DFT results

According to DFT-HSE06, Cd2HgS2Te [P3m1] has a calculated Eg (direct) of 0.312 eV.
At the DFT (LDA) level, LuOF [Pnma] (on the lattice of ScOF) shows a calculated Eg (direct) of 5.332 eV.
According to DFT-HSE06, As2Be2Bi2GeSn [C2] (remark: doubtful) has a calculated Eg (direct) of 0.355 eV.
At the HISS level, Al4As3P [P3m1] shows a calculated Eg (direct) of 2.981 eV.
According to DFT-HSE06, Hf2KLaO6 [C2/m] has a calculated Eg (direct) of 5.199 eV.
At the HISS level, Br2Cl2MgRb2 [I4/mmm] shows a calculated Eg (direct) of 6.357 eV, a hole effective mass mh* harmonically averaged over directions of 1.881 m₀, a shear modulus (VRH average) of 10.21 GPa, a modulus of elasticity (Hill average) of 26.26 GPa, an elastic stiffness constant C11 of 41.09 GPa and an elastic stiffness constant C12 of 13.67 GPa.
At the PBEsol+D3 level, As3Ga3InP [Amm2] (remark: doubtful: the gap is so narrow that the bands may be crossed or inverted) shows a calculated Eg (direct) of 0.067 eV.
According to B1WC, Au3Br6CsRb2 [C2/m] has a calculated Eg (direct) of 4.578 eV.
According to DFT-PBEsol, AgC4GaN2P2 [Cmm2] has a calculated Eg (direct) of 3.254 eV.
According to DD-RSH-CAM+SOC, orthorhombic bismuth sulfide (-2.4% [001] uniaxial strain) has a calculated Eg (direct) of 1.375 eV. When Bi2S3 (Pnma) is measured, the smallest direct gap is 1.7 eV (electrodeposited film).
According to HSE12s, CuCd2GaS4 [I-4] has a calculated Eg (direct) of 2.078 eV.
At the HSE12s level, AuBO2 [C2/m] (on the lattice of AgBO2) shows a calculated Eg (direct) of 2.612 eV.
At the evGW0@r²SCAN level, Na2AgAs [Cmcm] (on the lattice of Na2AgSb) shows a calculated Eg (direct) of 1.179 eV.
At the DFT-HSE06 level, Cd2Mg4Se5Te [P1] (+1% [001] uniaxial strain) shows a calculated Eg (direct) of 2.640 eV.
At the DFT (LDA) level, Zn2SeCl2 [P-3m1] (on the lattice of Zn2SCl2) shows a calculated Eg (direct) of 1.250 eV.
According to HISS, Al5P4Sb [R3m] has a calculated Eg (direct) of 1.798 eV.